K2Sn2S5 (C2/c): calculated and measured properties

### Band gap
| source | value | notes |
|---|---|---|
| DFT-PBE | 1.38 eV | calculated |
| DFT-r2SCAN | 1.86 eV | calculated |
| optB88-vdW | 1.33 eV | calculated |
| GLLB-SC, on the r²SCAN+rVV10 structure | 2.87 eV | calculated |
| vdW-DF-cx | 1.47 eV | calculated |
| vdW-DF3-opt2 | 1.38 eV | calculated |
| evGW0, on the r²SCAN+rVV10 structure | 2.97 eV | calculated |
| DFT-HSE06 | 2.40 eV | calculated |
| PBE0 | 3.11 eV | calculated |
| DFT (LDA) | 1.37 eV | calculated |
| DFT-PBEsol | 1.45 eV | calculated |
| r²SCANh | 2.46 eV | calculated |
| DD-r²SCANH with spin-orbit coupling, on the r²SCAN+rVV10 structure | 2.99 eV | calculated |
| r²SCAN with spin-orbit coupling, on the r²SCAN+rVV10 structure | 1.91 eV | calculated |
| expt. | 2.36 eV | monoclinic |

### Density
| source | value | notes |
|---|---|---|
| HSE06+D3 | 3.49 g/cm³ | calculated |
| DFT-r2SCAN | 3.27 g/cm³ | calculated |
| r²SCAN+rVV10 | 3.36 g/cm³ | calculated |
| DFT-PBE | 3.14 g/cm³ | calculated |
| expt. | 3.35 g/cm³ | monoclinic, calculated from the measured cell, X-ray |
| expt. | 3.33 g/cm³ | monoclinic, calculated from the measured cell, X-ray |